Computed values

amorphous-phase InGaZnO₄, O atom (neighbours Ga at 1.81 Å (which has 4 O), Zn at 1.96 Å (4 O), In at 2.00 Å (4 O); 2.56 Å from the defect) at an O vacancy (charge +2; the missing O was bonded to 2 In and 1 Zn; nearest metals In at 2.0 Å, In at 2.1 Å, Zn at 2.8 Å, Zn at 3.5 Å and Ga at 3.6 Å), broadening = 1 eV, energy calibrated to expt. ZnO peak / r²SCAN with a full core hole (remark: such values missed their lab check; a learned potential made the glass; includes a lasting rearrangement of the glass) / onset of the O K-edge absorption (where the cross-section reaches 0.25 Mb): 531.07 eV / centroid of the O K-edge absorption (over 528 to 548 eV): 538.65 eV / peak energy of the O K-edge absorption (1st of 2 peaks): 536.7 eV / peak energy of the O K-edge absorption (2nd of 2 peaks): 544.9 eV